First-principles data

PBEsol gives the (11-20) surface of MgTi2C (R-3m) (9.2 Å film) a density of states within about 0.2 eV of the Fermi level of 0.851 states/eV per atom. HSE06 predicts that a (112̄0)-oriented film of WTi₂VC₄ (about 8 Å thick, with tantalum in place of the outermost titanium) has a density of states within about 0.2 eV of the Fermi level of 0.284 states/eV per atom. r2SCAN gives tetragonal ordered Hf₀.₅Zr₀.₅Ag (P4mm, #99) a density of states within about 0.2 eV of the Fermi level of 0.529 states/eV per atom and a mean Fermi velocity of 4.725 10⁵ m/s. vdW-DF3-opt1 gives NbIr2Cu (I4/mmm) a density of states within about 0.2 eV of the Fermi level of 0.569 states/eV per atom and a mean Fermi velocity of 5.062 10⁵ m/s.